DFT results

Na2Nb2Se3S (P3m1) | mTASK | m$_e$*: 0.48 m0